DFT results

Within LAK, a chlorine-on-sulfur substitution (site 1 of 4) in monoclinic YInGeS<sub>4</sub> (No. 4) (1 out of 16) is found to have a total magnetization of the cell of 1 Bohr magnetons and a highest spin magnetic moment among all atomic sites of 0.292 Bohr magnetons.

Within HISS, the (110) facet of monoclinic SrV<sub>3</sub>O<sub>8</sub> (No. 12) (4.7 Å thick film) (remark: doubtful: it includes the strain energy of another functional's geometry) is found to have a surface energy of 0.43 J/m².

Within WC, the (11-20) facet of hexagonal SrCuAs (No. 194) (8.4 Å thick film) is found to have a CBM depth below vacuum of 2.40 eV.

monoclinic Pb<sub>4</sub>Cd<sub>2</sub>Te<sub>3</sub>Se<sub>3</sub> (No. 5) was studied in HSE06, where its orientationally averaged effective hole mass (harmonic average) equals 0.314 m_e.

The (10-10) surface of BaSr2Ag6 (P6/mmm) (7.1 Å film) was studied in HSE06, where its near-Fermi-level density of states (DOS, window half-width ≈ 0.2 eV) equals 0.300 states/eV per atom.

The (110) surface of Sc4Te4Se (C2/m) (15.1 Å film) was studied in LDA, where its E<sub>vac</sub> − E<sub>F</sub> equals 3.94 eV.

A slab model of the (001) surface of MgCd<sub>4</sub>O<sub>5</sub> (approximately 9 Å thick, with Hg on the outermost Cd sites) was studied in LDA, where its near-Fermi-level density of states (DOS, window half-width ≈ 0.2 eV) equals 0.260 states/eV per atom.

A neutral cobalt-on-palladium antisite in hexagonal Co<sub>2</sub>Pd (No. 189) (36 atoms per supercell) was studied in r²SCAN, where its near-Fermi-level density of states (DOS, window half-width ≈ 0.4 eV) equals 0.792 states/eV per atom, its spin polarisation of the electronic states near the Fermi level equals -65.51 %, its total magnetization of the cell equals 50.21 Bohr magnetons and its highest spin magnetic moment among all atomic sites equals 2.035 Bohr magnetons.

Within PBEsol, the (110) facet of tetragonal CrMn<sub>2</sub>Ni (No. 123) (6.1 Å thick film) (remark: doubtful) is found to have an E<sub>vac</sub> − E<sub>F</sub> of 4.92 eV.

Within r²SCAN, monoclinic LaPd<sub>6</sub>Te<sub>2</sub> (No. 8) is found to have a near-Fermi-level density of states (DOS, window half-width ≈ 0.4 eV) of 0.472 states/eV per atom.

Within PBEsol, a tin-on-bismuth substitution in trigonal Hf<sub>6</sub>VBi<sub>2</sub> (No. 157) (1 out of 6) is found to have a substitution energy of -0.50 eV.

ScCuOS (P4/nmm) was studied in PBEsol, where its V/N equals 13.2 Å3/atom.

A sheet of PdSnSe4 (C2/m) (1 layer) was studied in SCAN+rVV10, where its cleavage energy equals 0.34 J/m².

Within HSE06, the (001) facet of monoclinic LaTaO<sub>4</sub> (11.5 Å thick film) is found to have a CBM depth below vacuum of 1.25 eV.

orthorhombic CaZn<sub>2</sub>AlSi (No. 44) was studied in LDA (remark: doubtful: it includes the strain energy of another functional's geometry), where its enthalpy of formation equals -0.36 eV/atom.

Within r²SCANh, wolframite-type InVO<sub>4</sub> (No. 13) is found to have a calculated largest eigenvalue gap in the neighborhood of the Fermi level of 2.789 eV and a calculated occupied-unoccupied gap of 2.789 eV.

Within HSE06, a gallium-on-platinum substitution in tetragonal ZrPt<sub>2</sub>Ag (No. 139) (1 out of 16) is found to have a substitution energy of 1.29 eV.

A neutral native barium interstitial in trigonal BaGaAl (No. 156) (54 atoms per supercell) was studied in PBEsol, where its near-Fermi-level density of states (DOS, window half-width ≈ 0.4 eV) equals 0.704 states/eV per atom.

Within r²SCAN+rVV10, In substituting for Tl (6-fold site) in Cs2Tl3Br5 (C2/m) (1 in 9) is found to have a calculated largest eigenvalue gap in the neighborhood of the Fermi level of 2.574 eV and a calculated occupied-unoccupied gap of 2.574 eV.

Within HSE06, tetragonal MnPdNiGa (No. 119) is found to have a calculated energy gap of 0.00 eV.

Within PBEsol, UWN4 (P4/mmm) is found to have a calculated energy gap of 0.00 eV.

Within HSE06, a magnesium-on-tungsten substitution in hexagonal WAl<sub>5</sub> (No. 182) (1 out of 8) is found to have a near-Fermi-level density of states (DOS, window half-width ≈ 0.4 eV) of 0.213 states/eV per atom.

Within HSE06, a neutral native oxygen interstitial in tetragonal LaY<sub>2</sub>InO (No. 123) (supercell size: 30 atoms, reference: pure elements) (remark: doubtful: it includes the strain energy of another functional's geometry) is found to have a defect formation enthalpy ΔH<sub>f</sub> of -4.38 eV.

The (100) surface of Ti2Ag3 (P4/nmm) (6.7 Å film) was studied in HSE06, where its calculated energy gap equals 0.00 eV.

Within BEEF-vdW, a neutral vacant aluminum site (site 1 of 7) in rhombohedral Al<sub>7</sub>P<sub>3</sub>As<sub>4</sub> (No. 160) (56 atoms per supercell) (remark: doubtful: the moment doesn't fit the electron count, so bands are partly filled on this k-mesh) is found to have a total magnetization of the cell of 1.223 Bohr magnetons and a highest spin magnetic moment among all atomic sites of 0.266 Bohr magnetons.

A manganese-on-vanadium substitution in trirutile Ta<sub>2</sub>VO<sub>6</sub> (1 out of 4) was studied in PBEsol (remark: not the ground state), where its total magnetization of the cell equals 13.92 Bohr magnetons and its highest spin magnetic moment among all atomic sites equals 4.121 Bohr magnetons.

Within HSE06, Y6BiSe5 (C2/m) is found to have a calculated energy gap of 0.00 eV.

A neutral niobium-on-potassium antisite in orthorhombic KNbO<sub>3</sub> (supercell size: 30 atoms, reference: pure elements) was studied in PBEsol, where its defect formation enthalpy ΔH<sub>f</sub> equals 2.95 eV.

Within r²SCAN, the (11-20) facet of rhombohedral Co<sub>2</sub>Pt<sub>2</sub>Ni<sub>3</sub> (No. 166) (3.9 Å thick film) is found to have a near-Fermi-level density of states (DOS, window half-width ≈ 0.2 eV) of 0.932 states/eV per atom and a highest spin magnetic moment among all atomic sites of 2.173 Bohr magnetons.

Within HSE06, trigonal Ti<sub>2</sub>TaAlC<sub>2</sub> (No. 164) is found to have an enthalpy of formation of -0.88 eV/atom.

A sheet of PtSe2Br2 (C2/m) (2 layers) was studied in HSE06+D3, where its calculated lowest direct bandgap equals 1.536 eV.

Within PET-OMat-S (machine-learned potential), S substituting for P (site 4 of 8) in Ga5Al3P8 (Cm) (1 in 16) is found to have a substitution energy of -0.15 eV.